Simulation summary

[r²SCAN] C dangling bond with three Si back-bonds and added CH3 near the SiO2 interface on the polar faces of 4H-SiC, interface 2 (SiO2 on the carbon face, (000-1), of 4H-SiC), 0.9 Å into the 4H-SiC (remark: one site in one model; the site was built around H, so may be tight; a lower structure may be missing; its depth differs with its charge; not checked against measurements): binding energy of CH3 at the defect relative to a free CH3 radical (positive if bound), same charge 0 before and after = 2.27 eV, binding energy (positive if bound) relative to a free CH3 radical (Fermi level at the VBM of 4H-SiC) = 2.27 eV, binding energy (positive if bound) relative to a free CH3 radical (Fermi level at mid-gap of 4H-SiC) = 2.27 eV, binding energy (positive if bound) relative to a free CH3 radical (Fermi level at the CBM of 4H-SiC) = 1.11 eV